Simulation summary

a-In2O3, In atom (bonded to 5 O at 2.10 to 2.20 Å), defect-free, quenched sample 6
functional: r2SCAN meta-GGA
remark: such values missed their lab check, which had only other elements; a learned potential made the glass
C_Q (e²qQ/h) of ¹¹⁵In: -177 MHz
quadrupolar asymmetry parameter ηQ: 0.81

rutile GeO2, N_O-F_O, charge 0, C2v symmetry
functional: r2SCAN meta-GGA
mean N–Ge distance (defect N to 3 Ge neighbours): 1.821 angstrom
d_min(F–Ge) at the defect: 1.971 angstrom
total magnetic moment (spin contribution): 0 μ_B

the aqueous cleavage of the Ge-Si bond of GeH2-Si on an edge of a ten-atom cage cut from silicon and capped with H, as on a (100) face, with Si elsewhere (a cluster model of SiGe) by water, 3 further explicit waters, in pure water, direct path with no adduct
functional: PBE0-D3(BJ)/SMD//B3LYP-D4
remark: this method missed its lab check
G_rel of the reactant complex (RC) at 25 °C, with the infinitely separated reactants set to zero: 15.2 kJ mol⁻¹
intermediate free energy referenced to the free reactants (bond broken, entering group bonded to the centre, 25 °C): 156.7 kJ mol⁻¹
relative Gibbs energy of the post-reaction complex (25 °C, separated reactants as zero): 58.4 kJ mol⁻¹

zinc-blende ZnS(110) with one H2S per top-layer Zn, one in three split into SH and H, with adsorbed HBr, coverage 0.82 per nm², intact
functional: HSE06-D3//r2SCAN+rVV10
remark: not checked against measurements; at best metastable, as a reacted form is lower in r2SCAN+rVV10
adsorption energy, defined as E(adsorbate/surface) − E(surface) − E(free adsorbate): -0.44 eV

a-In–Ga–Zn–O with cation ratio In:Ga:Zn = 3:2:1, O atom (neighbours Ga at 2.08 Å (which has 4 O), In at 2.09 Å (5 O), In at 2.14 Å (5 O), In at 2.50 Å (6 O); 2.47 Å from the defect) at an O vacancy (charge +2; the missing O was bonded to 1 In, 1 Ga and 1 Zn; nearest metals Ga at 2.2 Å, In at 2.5 Å, Zn at 2.6 Å, In at 3.1 Å and Ga at 3.5 Å)
functional: HSE06 on r2SCAN geometries
remark: such values missed their lab check; a learned potential made the glass
nuclear quadrupole coupling constant C_Q of ¹⁷O: 3.95 MHz
quadrupolar asymmetry parameter ηQ: 0.30

reaction of the F⁻ anion with the silicon nitride model compound Si(OH)3-NHSiH3 to break the Si–N bond under aqueous conditions, 2 further explicit waters, etchant at 1 mol/L, associative path
functional: ωB97M-V/SMD//B3LYP-D4
remark: this method missed its lab check
Eel(reactant complex) − Eel(separated reactants): -66.6 kJ mol⁻¹
electronic energy of the Si–F bond-forming first transition state with respect to the separated reactants: -46.7 kJ mol⁻¹
electronic energy of adduct IM1 with respect to the separated reactants: -62.6 kJ mol⁻¹
electronic energy of the hydrogen-transfer transition state (TS2) referenced to the infinitely separated reactants: -12.4 kJ mol⁻¹
electronic energy of the second intermediate (adduct) relative to the isolated reactants: -23.4 kJ mol⁻¹
E_elec(TS3, H transfer) − ΣE_elec(isolated reactants): -19.6 kJ mol⁻¹

o-ZrO2 (Pca2₁, polar) with 1.56% of O sites vacant and uncompensated, clamped to the polar phase's (111) plane at +2% biaxial strain, in its own lowest orientation, Zr32O63 cell
functional: r2SCAN+rVV10
cell volume normalized per cation site: 34.62 Å3
mean biaxial stress (tension positive): 6.2 GPa

In1 P1, In_P defect, net spin 2 μB at charge 0 and 1 μB at charge -1
functional: HSE06 hybrid DFT
remark: such energies were too low in their lab check
vertical emission energy for radiative electron capture at charge state 0: 0.09 eV
vertical photoionization energy for electron emission from charge state -1: 0.59 eV
vertical luminescence energy for valence-band hole capture, initial defect charge -1: 0.75 eV
optical ionization energy (vertical) for hole detrapping from charge 0: 1.26 eV

a shorted capacitor of wurtzite AlN (0001) between W(110) electrodes, 8 cation planes thick, bcc W strained to fit the film, abrupt single-domain model, polarized from bottom to top, with one N vacancy in the layer of cation plane 4 from the bottom, one per 42 Å², neutral cell, planes counted from the interface that the polarization points away from
functional: r2SCAN+rVV10
remark: not checked against measurements
mean net Bader charge on the cations of cation layer 1: 2.39 e
mean net Bader charge on the cations of cation layer 2: 2.40 e
mean net Bader charge on the cations of cation layer 3: 2.36 e
mean net Bader charge on the cations of cation layer 4: 2.10 e
mean net Bader charge on the cations of cation layer 5: 2.39 e
mean net Bader charge on the cations of cation layer 6: 2.39 e

HCl-covered Cu2O(111) (0.8 HCl/nm², initially bare), 1.24 nm² cell
functional: r2SCAN+rVV10
remark: a rebuilt layer, which a real surface needn't reach; from a provisional projection; its electronic state is in doubt
mean ICOHP in the starting surface of the oxygen–copper back bonds that remain intact, surface O subsequently bonded to 1 added H: -3.32 eV
final-state average ICOHP of the unbroken back bonds to Cu of surface O atoms having 1 added H neighbors: -2.33 eV

the aqueous oxidation of the Ge-H bond of Ge(GeH3)3-H (a cluster model of germanium) by peracetic acid with HF, 3 further explicit waters, etchant at 1 mol/L, its parts already together, one-step oxidation
functional: PBE0-D3(BJ)/SMD//B3LYP-D4
remark: this method missed its lab check; B3LYP-D4 and ωB97M-V disagree, so the saddle may be misplaced; ωB97M-V's barriers for Ge and SiGe are far above those from measured etch rates
effective activation Gibbs energy at 25 °C (maximum rise above the lowest preceding minimum, reactants included): 86.9 kJ mol⁻¹
log10 of the pseudo-first-order Eyring rate constant per bond in s⁻¹ at 25 °C and 1 mol/L preassociated etchant: -2.4

bare Co(0001) slab, surface Co atom (bonded to 9 Co, and to Cl of the adsorbate; 0.1 Å above the adsorbate-free surface's top heavy atom; one of 4 alike) beside intact adsorbed HfCp2Cl2, coverage 1.19 per nm²
functional: RPBE ΔSCF on r2SCAN+rVV10 geometries
remark: its lab check passed, but had no case like this; about the mean of a spin-split line
XPS chemical shift of Co 2p3/2 from the substrate component: -0.21 eV

CH3NCH2 adsorbed on Si-terminated Mo5Si3(110)
functional: rev-vdW-DF2
smallest bond length between C of the adsorbate and Si of the surface: 1.94 angstrom
smallest bond length between N of the adsorbate and Mo of the surface: 2.14 angstrom
d_max(C-H) within the adsorbate: 1.11 angstrom
d_max(C-N) within the adsorbate: 1.48 angstrom

CH3 on the Al/Ir-terminated IrAl(110) surface at an initial Ir adatom coverage of 15.6 nm⁻², 1.02 nm² cell
functional: optB88-vdW//rev-vdW-DF2
remark: the same calculation in rev-vdW-DF2 missed its lab check on clean surfaces; an adsorbed state may be short-lived
energy of adsorption (negative = exothermic): -2.47 eV
E_ads − E_ads(clean surface), positive if weaker: -0.48 eV

decomposition of chemisorbed or physisorbed CH3 to surface-bound CH2 and H on Co/Si-terminated CoSi2(110)
functional: harmonic transition-state theory on r2SCAN+rVV10//rev-vdW-DF2
remark: the same calculation in rev-vdW-DF2 missed its lab check on barriers
log10(kf/s⁻¹) at 200 °C: 7.8
log10(kf/s⁻¹) at 300 °C: 8.6
log10(kf/s⁻¹) at 400 °C: 9.2
log₁₀(k_−1/s⁻¹), reverse step, per site with θ = 1 for each reacting adsorbate, T = 300 °C: 6.7

amorphous Ga2O3, O atom (bonded to 3 Ga; 3.73 Å from the defect) at interstitial H (charge -1; as H on metal; nearest metals Ga at 1.6 Å, Ga at 2.0 Å, Ga at 3.1 Å, Ga at 3.6 Å and Ga at 3.6 Å)
functional: HSE06 on r2SCAN geometries
remark: such values missed their lab check; a learned potential made the glass; usually not the lowest form at this charge
nuclear quadrupole coupling constant C_Q of ¹⁷O: 6.37 MHz

amorphous SiO2 with 4.1 Si-CH3 per nm², one impact of a neutral 25 eV H atom, incident along the normal, on a line that passes 0.98 Å from H 1.2 Å above the top and 1.54 Å from H 1.4 Å above the top, slab at 0 K, depths below the host's highest atom, negative above it
functional: r2SCAN molecular dynamics
remark: the slab is thin for this impact; one trajectory, not a mean; a learned potential made the glass
depth of the projectile at t = 24.1 fs: 10.77 angstrom

polar orthorhombic (Pca21) Hf0.5Zr0.5O2 with Y on 6.25% of the cation sites and H on 3.12% of the anion sites, stress-free, one quasi-random Hf15Zr15Y2O62H2 cell
functional: r2SCAN meta-GGA
remark: not checked against measurements
polycrystalline bulk modulus in the Hill approximation: 208 GPa
VRH shear modulus: 106 GPa

monoclinic HfO2 (space group P21/c), Zr_Hf-La_Hf, charge +2, spin 3/2, about C1 symmetry, nucleus: O with 1 Zr at 2.10 Å, 2 Hf at 2.10 to 2.24 Å and 1 O at 2.31 Å, 8.02 Å from the atom with the most spin
functional: r2SCAN on HSE06 geometries
remark: in a test radical the isotropic part was over 25% off the all-electron value
¹⁷O isotropic hyperfine coupling constant: -22.8 MHz
A_dip(¹⁷O) (A∥ = A_iso + 2A_dip): -21.2 MHz

rutile TiO2 (space group P42/mnm), F on O's site next to F on O's site, charge 0, spin 1, about C2 symmetry, nucleus: Ti with 6 O at 2.00 to 2.03 Å, with the most spin, mean of 2 alike
functional: PBEsol on HSE06 geometries
remark: hardly checked against measurements for such a metal; much of the isotropic part may be the PAW potential's error; the orbital term is left out, and may be large
A_iso(⁴⁷Ti): 5.93 MHz

Zn2SiO4 (amorphous), reaction Si-O + NH3 → Si-NH2 + H-O of one molecule with one Si-O bond, at one 1.6 Å bond picked for a low transition state, with the attacked Si bonded to 4 O, and the leaving O to 1 Si and 1 Zn at an angle of 109° to the bond
functional: rev-vdW-DF2 on r2SCAN+rVV10 geometries
remark: not checked against measurements; a learned potential made the glass; other bonds change too; the search is unsure in glasses with a metal; includes a lasting rearrangement of the glass
energy of the pre-reaction complex relative to the gas-phase molecule and the bare glass: -0.60 eV

O interstitial in amorphous In-Zn-O (In:Zn = 1:1), mean over sites
functional: HISS
remark: a learned potential made the glass; not checked against measurements; it may sooner change its charge at most sites; a lower hop is often missed
lowest single-hop barrier (charge 0, the O-O bond passes to another pair of O): 1.89 eV

NH2NH adsorbed on the Mo(321) surface precovered with 7.2 × 10^14 Cl atoms/cm², 1.11 nm² cell
functional: rev-vdW-DF2
remark: this method missed its lab check on clean surfaces
E_form using NH3 gas and H2 gas as references: 0.16 eV
E_ads − E_ads(clean surface), positive if weaker: 0.50 eV

reaction Rh(CH2CHCHCH2)(Cp)* → Rh(Cp)* + CH2CHCHCH2* on Rh(211) precovered with 1.7 (Cp) per nm², 1.78 nm² cell
functional: RPBE//rev-vdW-DF2
remark: the layer rearranges into a higher form than its reference, and a lower one may exist; the search may have missed a lower arrangement of the layer; the reactant is unbound in this method, so this means little
activation barrier relative to the adsorbed reactant: 0.41 eV

Si-rich a-SiN:H with 13 at.% H (Si52N56H16 model), reaction Si-H + NH3 → Si-NH2 + H2 of one molecule with one Si-H bond, at one 1.49 Å bond picked as typical, with the attacked Si bonded to 1 H, 2 N and 1 Si, and the leaving H to 1 Si
functional: r2SCAN+rVV10
remark: barely checked against measurements; the glass is a bond-switching model; probably about 0.2 eV too low, to judge by coupled cluster on molecules; a higher saddle may lie on the way
ETS (vs. free gas + empty glass): 1.44 eV
activation energy relative to the molecule's lowest-energy state next to the bond: 0.49 eV

a-In–Ga–Zn–O with cation ratio In:Ga:Zn = 4:2:3, In atom (bonded to 5 O and 1 H; to 5 O without the defect; 2.08 Å from the defect) at an O vacancy holding one H (charge -1; as H on metal; the missing O was bonded to 3 In and 1 Zn; nearest metals In at 2.0 Å, In at 2.0 Å, Zn at 2.3 Å, In at 2.7 Å and Zn at 3.2 Å)
functional: LAK on r2SCAN geometries
remark: such values missed their lab check, which had only other elements; a learned potential made the glass; it may ionize in a larger cell; metals trap two of the electrons, and in HSE06 such forms are almost never as stable as charge +1
C_Q (e²qQ/h) of ¹¹⁵In: 193 MHz

wurtzite AlN (space group P63mc), Hf on Al's site next to Hf on Al's site, in its lowest form at each charge
functional: r2SCAN meta-GGA
remark: the spin is unsure; not checked against measurements
relaxation volume ΔV_rel of the 0 charge state: 17.7 Å3
dE_f/dε for biaxial strain in the (001) plane, tension positive, q = 0: -460 meV/%
lowest slope of formation energy vs. tensile strain among defect orientations, uniaxial stress along [100], charge 0: -188 meV/%
maximum ∂E_form/∂ε over orientations, uniaxial tension along [100] with lateral relaxation, charge state 0: -115 meV/%

tetragonal SrTiO3 (space group I4/mcm), Pt on Ti's site, charge -1, spin 1/2, about C1 symmetry, nucleus: O with 1 Ti at 1.92 Å, 1 Pt at 2.00 Å and 4 Sr at 2.63 to 2.90 Å, 2.0 Å from the atom with the most spin
functional: PBEsol on HSE06 geometries
remark: some of the distortion may be the host's own
¹⁷O isotropic hyperfine coupling constant: -11.3 MHz
A_dip(¹⁷O) (A∥ = A_iso + 2A_dip): -2.45 MHz
eQV_zz/h at the ¹⁷O nucleus: -5.75 MHz
Voronoi atomic spin population ρ: 0.015 electrons

m-HfO2(001) on a-SiO2, O atom (bonded to 4 Hf at 2.08 to 2.22 Å; 2.6 Å from the defect's centre; 2.4 Å into the monoclinic HfO2 from the interface) at an O vacancy (charge -2; 3.4 Å into the monoclinic HfO2 from the interface) in a stack
functional: r2SCAN ΔSCF on HSE06 geometries
remark: atoms' shifts narrowly missed their lab check; one small model of the interface
O 1s core-level shift (CLS) referenced to the mean binding energy within the m-HfO2 in the absence of the defect: -0.05 eV

Langmuir–Hinshelwood step between Ir(hfac)* and O* forming Ir* and CF3C(O)2CHC(CF3)O* on Ir(100), hfac: hexafluoroacetylacetonate
functional: harmonic transition-state theory on RPBE//rev-vdW-DF2
remark: only an estimate, as no saddle converged
200 °C forward rate constant per site at unit coverages, log10(k/s⁻¹): 1.4
300 °C forward rate constant per site at unit coverages, log10(k/s⁻¹): 3.5
400 °C forward rate constant per site at unit coverages, log10(k/s⁻¹): 5.0
log₁₀(k_−1/s⁻¹), reverse step, per site with θ = 1 for each reacting adsorbate, T = 300 °C: 7.6

three-step thermal ALD process for Mo2N with a MoO2Br2 dose, a H2 dose and a NH3 dose, in that order, on Mo/N-terminated β-Mo2N(001), doses: 10 Pa for 2 s then 100 Pa for 10 s then 100 Pa for 10 s, with 5 s purges
functional: a mean-field microkinetic model on r2SCAN+rVV10//rev-vdW-DF2 (worse than guessing on published processes)
remark: this model missed its lab check; the model lacks some of a nitride's states, so a lack of growth may be false; saturation is unsure, as dense layers rebuild the surface; self-limited growth, off the film's composition
net per-cycle Mo growth at 400 °C: 0.28 atoms/nm²
net per-cycle N growth at 400 °C: 0.28 atoms/nm²

NH-terminated TiN(111) (1 ML of NH on the sites of the next N layer), surface N atom (bonded to 3 Ti, and to Ti of the adsorbate; 0.1 Å above the adsorbate-free surface's top heavy atom) beside the adsorbed product of the step N-H* + Ti(OiPr)4 → N-Ti(OiPr)3* + iPrOH, coverage 1.08 per nm²
functional: RPBE ΔSCF on r2SCAN+rVV10 geometries
remark: its lab check passed, but had no case like this; an idealized termination; the product may have lower forms; the hole is probably overscreened in this small cell
N 1s core-level binding energy (CLBE, Fermi-level reference, aligned to one measured peak): 396.23 eV
XPS chemical shift of N 1s from the substrate component: -0.99 eV